First-principles data

hydroxylated monoclinic ZrO2(-111), with 4.5 bridging OH per nm², carrying the product of Ru(dmbd)(CO)3 → Ru(dmbd)(CO)2* + CO, reaction Ru(dmbd)(CO)2* + H2 → Ru(dmbd)(CO)2(H2) (which leaves the surface), 1.33 nm² cell, gas at 10 Pa; transition-state theory on HSE06-D3(BJ)//r²SCAN+rVV10 (remark: not checked against measurements); log10 of the net rate per site in s⁻¹, ignoring competing reactions (150 °C) -3.1; log10 of the net rate per site in s⁻¹, ignoring competing reactions (250 °C) -1.6; log10 of the net rate per site in s⁻¹, ignoring competing reactions (350 °C) -0.6; log10 of the net rate per site in s⁻¹, ignoring competing reactions (450 °C) 0.2
Ge(100)-(2×1) with two H per dimer, one on each dimer atom, reaction AsH3 → AsH2* + H*, in-plane cell area 1.28 nm², pressure of the gas 10 Pa; transition-state theory on rev-vdW-DF2//r²SCAN+rVV10 (remark: this method missed its lab check on sticking probabilities; the product can fall back, so it assumes a further step that takes 1 s; with estimated vibrations); log10 of the net rate per site in s⁻¹, ignoring competing reactions (150 °C) -18.2; log10 of the net rate per site in s⁻¹, ignoring competing reactions (250 °C) -16.0; log10 of the net rate per site in s⁻¹, ignoring competing reactions (350 °C) -15.5; log10 of the net rate per site in s⁻¹, ignoring competing reactions (450 °C) -15.0
pristine TiN(100), reaction RuCpEt(CO)2 → Ru(C5H5)(CO)2* + Et* (RuCpEt(CO)2 = dicarbonyl(cyclopentadienyl)(ethyl)ruthenium), in-plane cell area 1.16 nm², pressure of the gas 10 Pa; transition-state theory on optB88-vdW//r²SCAN+rVV10 (remark: r2SCAN+rVV10 missed its lab check on sticking probabilities; a structure isn't fully relaxed); log10 of the net rate per site in s⁻¹, ignoring competing reactions (150 °C) 0.6; log10 of the net rate per site in s⁻¹, ignoring competing reactions (250 °C) 2.4; log10 of the net rate per site in s⁻¹, ignoring competing reactions (350 °C) 1.9; log10 of the net rate per site in s⁻¹, ignoring competing reactions (450 °C) 0.2
clean Ru(0001), reaction [C6H17N2Si]* + HfCp2Me2 → Me* + [C6H17N2Si]Hf(C5H5)2Me* (HfCp2Me2 = bis(cyclopentadienyl)dimethylhafnium) at a full inhibitor layer of bis(dimethylamino)dimethylsilane (bound by SiMe2(NMe2)2 → SiC6H17N2* + ½ H2; 1.9 per nm²), in-plane cell area 1.57 nm², pressure of the gas 10 Pa; transition-state theory on r²SCAN+rVV10 (remark: not checked against measurements; an unconfirmed saddle; with estimated vibrations); log10 of the net rate per site in s⁻¹, ignoring competing reactions (150 °C) -21.4; log10 of the net rate per site in s⁻¹, ignoring competing reactions (250 °C) -18.0; log10 of the net rate per site in s⁻¹, ignoring competing reactions (350 °C) -16.1
bare W(110), reaction MoCl5 → MoCl5* (between the inhibitors) at a full inhibitor layer of CF3C2H4SH (bound by CF3C2H4SH → C3H4SF3* + ½ H2; 6.1 per nm²), less one molecule per cell,, 1.48 nm² cell, gas at 10 Pa; transition-state theory on r²SCAN+rVV10 (remark: not checked against measurements; from a constrained structure, not a true saddle; the inhibitors move aside, over an unknown barrier; the reference layer relaxed to a lower form; the top may be a constrained point on the way into the layer; with estimated vibrations); log10 of the net rate per site in s⁻¹, ignoring competing reactions (250 °C) -8.2; log10 of the net rate per site in s⁻¹, ignoring competing reactions (400 °C) -6.6; log10 of the net rate per site in s⁻¹, ignoring competing reactions (550 °C) -5.6
a-InGaZnO$_{4}$ slab with 6.9 surface OH per nm², reaction O-H* + MoOCl4 → O-MoOCl3* + HCl, in-plane cell area 1.16 nm², pressure of the gas 10 Pa; transition-state theory on rev-vdW-DF2//r²SCAN+rVV10 (remark: this method missed its lab check on sticking probabilities; a higher saddle may lie on the way; an unconfirmed saddle; from a constrained structure, not a true saddle; includes a rearrangement of the surface; one patch of a glass that a learned potential made; other bonds change too; the adsorbed molecule has a nearly broken bond; the slab has a lower form; with estimated vibrations); log10 of the net rate per site in s⁻¹, ignoring competing reactions (150 °C) -4.7; log10 of the net rate per site in s⁻¹, ignoring competing reactions (250 °C) -1.2; log10 of the net rate per site in s⁻¹, ignoring competing reactions (350 °C) 1.2; log10 of the net rate per site in s⁻¹, ignoring competing reactions (450 °C) 2.9
clean Cu(111), reaction SiH3(NSi2H6) → SiH3* + NSi2H6* at a full inhibitor layer of butanethiol (bound by BuSH → C4H9S* + ½ H2; 6.1 per nm²), less one molecule per cell,, in-plane cell area 1.48 nm², pressure of the gas 10 Pa; transition-state theory on rev-vdW-DF2//r²SCAN+rVV10 (remark: not checked against measurements; from a constrained structure, not a true saddle; includes a rearrangement of the surface; other bonds change too; the inhibitors move aside, over an unknown barrier; the product can fall back, so it assumes a further step that takes 1 s; with estimated vibrations); log10 of the net rate per site in s⁻¹, ignoring competing reactions (150 °C) -30.9; log10 of the net rate per site in s⁻¹, ignoring competing reactions (250 °C) -27.9; log10 of the net rate per site in s⁻¹, ignoring competing reactions (350 °C) -25.8
clean Mo(110), reaction [C6H17N2Si]* + Mo(CO)6 → [C6H17N2Si]Mo(CO)5* + CO at a full inhibitor layer of bis(dimethylamino)dimethylsilane (bound by SiMe2(NMe2)2 → SiC6H17N2* + ½ H2; 2.0 per nm²), in-plane cell area 1.54 nm², pressure of the gas 10 Pa; transition-state theory on r²SCAN+rVV10 (remark: not checked against measurements; an unconfirmed saddle; other bonds change too; with estimated vibrations); log10 of the net rate per site in s⁻¹, ignoring competing reactions (150 °C) -21.2; log10 of the net rate per site in s⁻¹, ignoring competing reactions (250 °C) -17.9; log10 of the net rate per site in s⁻¹, ignoring competing reactions (350 °C) -15.5
a-Si$_{3}$N$_{4}$ with 4.3 NH$_{2}$/nm² and 4.3 NH/nm², reaction Ru(tmm)(CO)3 → Ru(tmm)(CO)2* + CO (Ru(tmm)(CO)3 = tricarbonyl(trimethylenemethane)ruthenium) at a full inhibitor layer of octylphosphonic acid (bound by OctPO3H2 + NH2* → PC8H18O3* + NH3; 4.3 per nm²), less one molecule per cell,, in-plane cell area 1.16 nm², pressure of the gas 10 Pa; transition-state theory on ωB97M-V//r²SCAN+rVV10 (remark: not checked against measurements; a lower path may exist; a structure isn't fully relaxed; energies may be too low, as the slab itself rearranged; from a constrained structure, not a true saddle; its edge-sharing tetrahedra may be unusually reactive; one patch of a glass that a learned potential made; the final products' energy is unknown; the reference layer relaxed to a lower form; the slab has a lower form; with estimated vibrations); log10 of the net rate per site in s⁻¹, ignoring competing reactions (150 °C) -69.8; log10 of the net rate per site in s⁻¹, ignoring competing reactions (250 °C) -56.5; log10 of the net rate per site in s⁻¹, ignoring competing reactions (350 °C) -47.4
a-Al$_{2}$O$_{3}$ slab with 7.2 surface OH per nm², reaction C11H19O2* + H2 → Hthd + H* at a full inhibitor layer of 2,2,6,6-tetramethyl-3,5-heptanedione (enol) (bound by Hthd + OH* → C11H19O2* + H2O; 1.8 per nm²), in-plane cell area 1.11 nm², pressure of the gas 10 Pa; transition-state theory on HSE06-D3(BJ)//r²SCAN+rVV10 (remark: r2SCAN+rVV10 missed its lab check on layers' densities and losses; a higher saddle may lie on the way; crowded by its periodic images; one patch of a glass that a learned potential made; the slab has a lower form); log10 of the net rate per site in s⁻¹, ignoring competing reactions (150 °C) -21.0; log10 of the net rate per site in s⁻¹, ignoring competing reactions (250 °C) -16.0; log10 of the net rate per site in s⁻¹, ignoring competing reactions (350 °C) -13.0; log10 of the net rate per site in s⁻¹, ignoring competing reactions (450 °C) -10.8
Si(100)-(2×1), with one NH2 and one H on each dimer, and every NH2 on the same side of the row, reaction N-H* + Ru(dmbd)(CO)3 → N-Ru(CO)3(dmbd·H)* (Ru(dmbd)(CO)3 = tricarbonyl(2,3-dimethylbutadiene)ruthenium), 1.18 nm² cell, gas at 10 Pa; transition-state theory on HSE06-D3(BJ)//r²SCAN+rVV10 (remark: r2SCAN+rVV10 missed its lab check on sticking probabilities; a lower path may exist; the product can fall back, so it assumes a further step that takes 1 s; with estimated vibrations); log10 of the net rate per site in s⁻¹, ignoring competing reactions (150 °C) -21.0; log10 of the net rate per site in s⁻¹, ignoring competing reactions (250 °C) -19.8; log10 of the net rate per site in s⁻¹, ignoring competing reactions (350 °C) -19.0; log10 of the net rate per site in s⁻¹, ignoring competing reactions (450 °C) -18.4
native oxide of Co metal (wurtzite CoO(0001) model, 5.7 bridging OH groups per nm²), reaction Ru(tmm)(CO)3 → Ru(tmm)(CO)2* + CO (Ru(tmm)(CO)3 = tricarbonyl(trimethylenemethane)ruthenium) at a full inhibitor layer of aniline (bound by aniline + OH* → C6H6N* + H2O; 3.6 per nm²), less one molecule per cell,, in-plane cell area 1.40 nm², pressure of the gas 10 Pa; transition-state theory on optB88-vdW//r²SCAN+rVV10 (remark: not checked against measurements; from a constrained structure, not a true saddle; other bonds change too; this method nearly closes the oxide's gap; with estimated vibrations); log10 of the net rate per site in s⁻¹, ignoring competing reactions (150 °C) -4.6; log10 of the net rate per site in s⁻¹, ignoring competing reactions (250 °C) -3.8; log10 of the net rate per site in s⁻¹, ignoring competing reactions (350 °C) -3.2
bare W-terminated WC(0001), reaction Ru(tmm)(CO)3 → C7H5O3Ru* + H* (by C-H scission; Ru(tmm)(CO)3 = tricarbonyl(trimethylenemethane)ruthenium) at a full inhibitor layer of aniline (bound by aniline → C6H6N* + ½ H2; 3.4 per nm²), less one molecule per cell,, in-plane cell area 0.88 nm², pressure of the gas 10 Pa; transition-state theory on rev-vdW-DF2//r²SCAN+rVV10 (remark: not checked against measurements; the layer has a lower form; with estimated vibrations); log10 of the net rate per site in s⁻¹, ignoring competing reactions (150 °C) 4.2; log10 of the net rate per site in s⁻¹, ignoring competing reactions (250 °C) 4.2; log10 of the net rate per site in s⁻¹, ignoring competing reactions (350 °C) 4.1
a-HfO$_{2}$ slab with 6.7 surface OH per nm², reaction [C4H9S]* + ZrCl4 → Cl* + [C4H9S]ZrCl3 at a full inhibitor layer of butanethiol (bound by BuSH + OH* → C4H9S* + H2O; 3.3 per nm²), in-plane cell area 1.19 nm², pressure of the gas 10 Pa; transition-state theory on ωB97M-V//r²SCAN+rVV10 (remark: not checked against measurements; in the adsorbed product the ligand only bridges to the surface; no saddle was found; one patch of a glass that a learned potential made; the products lie above the transition state; with estimated vibrations); log10 of the net rate per site in s⁻¹, ignoring competing reactions (150 °C) -3.7; log10 of the net rate per site in s⁻¹, ignoring competing reactions (250 °C) 1.1; log10 of the net rate per site in s⁻¹, ignoring competing reactions (350 °C) 3.4
amorphous SiO$_{2}$ after drying, with exposed, strained Si and a free OH coverage of 1.4 per nm², reaction HfCl4 → HfCl3* + Cl* at a full inhibitor layer of (dimethylamino)trimethylsilane (bound by SiMe3(NMe2) → SiC3H9* + C2H6N*; 0.7 per nm²), in-plane cell area 1.45 nm², pressure of the gas 10 Pa; transition-state theory on HSE06-D3(BJ)//r²SCAN+rVV10 (remark: not checked against measurements; one patch of a glass that a learned potential made; the product can fall back, so it assumes a further step that takes 1 s; the slab has a lower form; with estimated vibrations); log10 of the net rate per site in s⁻¹, ignoring competing reactions (150 °C) 1.1; log10 of the net rate per site in s⁻¹, ignoring competing reactions (250 °C) 0.5; log10 of the net rate per site in s⁻¹, ignoring competing reactions (350 °C) -1.1
clean Rh(111), reaction Ru(tmm)(CO)3 → C7H5O3Ru* + H* (by C-H scission; Ru(tmm)(CO)3 = tricarbonyl(trimethylenemethane)ruthenium) at a full inhibitor layer of (dimethylamino)trimethylsilane (bound by SiMe3(NMe2) → SiC5H14N* + ½ H2; 2.0 per nm²), less one molecule per cell,, in-plane cell area 0.99 nm², pressure of the gas 10 Pa; transition-state theory on r²SCAN+rVV10 (remark: not checked against measurements; assumes that the H is carried off; crowded by its periodic images; r2SCAN+rVV10's magnetism here may be an artefact; with estimated vibrations); log10 of the net rate per site in s⁻¹, ignoring competing reactions (150 °C) 4.2; log10 of the net rate per site in s⁻¹, ignoring competing reactions (250 °C) 4.2; log10 of the net rate per site in s⁻¹, ignoring competing reactions (350 °C) 4.1